Crystal; Case; Method; Remark; Result
bare copper(111); "bis(cyclopentadienyl)ruthenium adsorbed on a full inhibitor layer of butanethiol (bound by BuSH → C4H9S* + ½ H2; 6.1 per nm²), less one molecule per cell,, 1.48 nm² supercell, gas pressure 10 Pa"; transition-state theory on r2SCAN+rVV10; "not checked against measurements; with estimated vibrations"; log10 of the equilibrium fractional coverage by the intact molecule, ignoring reactions (250 °C) -8.4
amorphous Si3N4 with surface densities of 4.3 NH2 and 4.3 NH per nm²; "(cyclopentadienyl)tris(dimethylamido)hafnium adsorbed on a full inhibitor layer of trichloro(propyl)silane (bound by Si(nPr)Cl3 + H* → SiC3H7Cl2* + HCl; 2.6 per nm²), less one molecule per cell,, 1.16 nm² supercell, gas pressure 10 Pa"; transition-state theory on rev-vdW-DF2//r2SCAN+rVV10; "not checked against measurements; one patch of a glass that a learned potential made; the slab has a lower form; with estimated vibrations"; log10 of the equilibrium fractional coverage by the intact molecule, ignoring reactions (250 °C) -9.7
amorphous Al2O3 with 7.2×10¹⁴ OH/cm²; "MoOCl4 adsorbed on a full inhibitor layer of acetic acid (bound by AcOH + OH* → C2H3O2* + H2O; 5.4 per nm²), less one molecule per cell,, 1.11 nm² supercell, gas pressure 10 Pa"; transition-state theory on r2SCAN+rVV10; "not checked against measurements; one patch of a glass that a learned potential made; the reference layer relaxed to a lower form; the slab has a lower form; with estimated vibrations"; log10 of the equilibrium fractional coverage by the intact molecule, ignoring reactions (400 °C) -5.8
methylated amorphous SiO2 (a model of SiOCH), with 2.8 Si-CH3 and 1.4 OH per nm²; "dicarbonyl(cyclopentadienyl)(ethyl)ruthenium adsorbed on a full inhibitor layer of (dimethylamino)trimethylsilane (bound by SiMe3(NMe2) + H* → SiC3H9* + C2H7N; 0.7 per nm²), 1.45 nm² cell, gas at 10 Pa"; transition-state theory on optB88-vdW//r2SCAN+rVV10; "not checked against measurements; one patch of a glass that a learned potential made; the slab may have a lower form; with estimated vibrations"; log10 of the equilibrium fractional coverage by the intact molecule, ignoring reactions (250 °C) -6.8
amorphous HfO2 with 6.7×10¹⁴ OH/cm²; "H2O adsorbed on a full inhibitor layer of butylamine (bound by BuNH2 + OH* → C4H10N* + H2O; 4.2 per nm²), 1.19 nm² supercell, gas pressure 10 Pa"; transition-state theory on r2SCAN+rVV10; "this method missed its lab check on layers' densities and losses; one patch of a glass that a learned potential made"; log10 of the equilibrium fractional coverage by the intact molecule, ignoring reactions (250 °C) -4.4
bare tungsten(110); "(cyclopentadienyl)tris(dimethylamido)zirconium adsorbed on a full inhibitor layer of aniline (bound by aniline → C6H6N* + ½ H2; 2.0 per nm²), less one molecule per cell,, 1.48 nm² supercell, gas pressure 10 Pa"; transition-state theory on rev-vdW-DF2//r2SCAN+rVV10; "not checked against measurements; with estimated vibrations"; log10 of the equilibrium fractional coverage by the intact molecule, ignoring reactions (250 °C) -7.3
bare ruthenium(0001); "H2 adsorbed on a full inhibitor layer of 3-hexyne (bound by hexyne → C6H9* + ½ H2; 3.2 per nm²), 1.57 nm² supercell, gas pressure 10 Pa"; transition-state theory on optB88-vdW//r2SCAN+rVV10; r2SCAN+rVV10 missed its lab check on layers' densities and losses; log10 of the equilibrium fractional coverage by the intact molecule, ignoring reactions (250 °C) -6.5
clean TiN(100); "MoCl5 adsorbed on a full inhibitor layer of ethanol (bound by EtOH → C2H5O* + ½ H2; 6.7 per nm²), less one molecule per cell,, 1.78 nm² supercell, gas pressure 10 Pa"; transition-state theory on rev-vdW-DF2//r2SCAN+rVV10; "not checked against measurements; with estimated vibrations"; log10 of the equilibrium fractional coverage by the intact molecule, ignoring reactions (400 °C) -0.8
amorphous TiO2 with 4.1 OH per nm²; "H2O adsorbed on a full inhibitor layer of aniline (bound by aniline + OH* → C6H6N* + H2O; 2.7 per nm²), 1.46 nm² cell, gas at 10 Pa"; transition-state theory on HSE06-D3(BJ)//r2SCAN+rVV10; "r2SCAN+rVV10 missed its lab check on layers' densities and losses; one patch of a glass that a learned potential made"; log10 of the equilibrium fractional coverage by the intact molecule, ignoring reactions (250 °C) -6.5